According to WC, TlNaF4 (R-3m) has a calculated lowest direct bandgap of 3.334 eV.
At the PBE level, InGaAl2Se6 (P-3m1) shows a DOS within ~0.2 eV of EF of 0.351 states/eV per atom.
At the PBE level, K4SbTaO6 (P3) (remark: without LO-TO splitting) shows a highest-frequency Γ mode without LO–TO splitting of 770 cm-1.
At the LDA level, WHfO5 (Pmn21) (remark: doubtful: it includes the strain energy of another functional's geometry) shows an enthalpy of formation of -2.98 eV/atom.